HSE06-D3(BJ)//r2SCAN+rVV10 run on NH2/NH-terminated β-Si3N4(0001) (6.0 NH2/nm², 6.0 NH/nm²), etch step (*N)2SiF2 + HF(g) + iPrOH(g) → (*N)SiF3 + *NH + CH3(CH(CH3)(OH))(g) (HF breaking the Si-N back bond, with iPrOH as the proton's relay; once the site has reacted with 1 HF; the site also has a dative bond to *NH2), cell area 1.50 nm² (remark: not checked against measurements; other bonds change too) finished: reaction energy E_rxn (separated reactants to separated products, best of the sites sampled) = -1.24 eV
HSE06-D3(BJ)//r2SCAN+rVV10 run on otherwise clean silicon (001) surface with (2×1) terraces separated by rebonded SB steps, reaction Br* + H* → HBr(g) (recombinative desorption) at two neighbouring rebonded atoms at a step's foot (Ge-Br and Ge-H), 4.73 nm² supercell (remark: not checked against measurements; a structure isn't fully relaxed; the steps were kept buckled, though a level form with spins is lower in some methods) finished: reaction energy to the separated products = 2.31 eV
RPBE//rev-vdW-DF2 run on AlH2(CH3)(ads) → AlH(CH3)(ads) + H(ads) on Al3Sc(111) with mixed Al/Sc termination (remark: this method puts whole depositions too far uphill) finished: reaction energy for separately adsorbed reactants and products = -0.37 eV
rev-vdW-DF2 run on the reaction CH3CH2CH2* → CH3CH2CH* + H* on Al-terminated γ-TiAl(110) (remark: not checked against measurements) finished: reaction energy for separately adsorbed reactants and products = -0.58 eV
PBE0-D3(BJ) on r2SCAN+rVV10 geometries run on a-SiOCN (11 at.% H, Si40O40N18C10H14 supercell), reaction Si-N + HCl → Si-Cl + H-N of one molecule with one Si-N bond, for a representative 1.74 Å Si–N bond, attacked Si coordinated by 3 O and 1 N, leaving N by 1 H and 2 Si at 107° and 139° to the bond (remark: the same calculation in r2SCAN+rVV10 missed its lab check on reaction energies; the glass is a bond-switching model; the attacked bond doesn't fully break) finished: reaction energy relative to the gas-phase molecule and the pristine glass (negative = exothermic) = 0.76 eV
rev-vdW-DF2 run on CH2OH(ads) → HCHO(ads) + H(ads) on HfN(100) with mixed Hf/N termination (remark: not checked against measurements; the program warned about an electronic state) finished: reaction energy for separately adsorbed reactants and products = -0.83 eV
HSE06-D3(BJ)//r2SCAN+rVV10 run on α-cristobalite SiO2(101) with 4.9 single silanols per nm², reaction O-Co(C5H5)* + H2O → O-Co(OH)* + CpH (co-reactant's ligand exchange; following O-H* + CoCp2 → O-Co(C5H5)* + CpH; the grafted Co is bonded to one O and one OH of the surface), 1.63 nm² cell (remark: not checked against measurements; the reference surface isn't in its lowest form; the reference surface relaxed to a lower form) finished: reaction energy after desorption of the gaseous product, relative to the separated reactants = 0.89 eV, E_rxn at the most stable site found (separated products vs. separated reactants) = 0.54 eV, pre-desorption reaction energy, from separated reactants to adsorbed products = 0.06 eV, desorption energy E_des (gaseous product) = 0.82 eV
rev-vdW-DF2 run on surface decomposition of MoBr3* to MoBr2* + Br* on the Si termination of Mo3Si(110) (remark: this method puts whole depositions too far uphill) finished: reaction energy for separately adsorbed reactants and products = 0.01 eV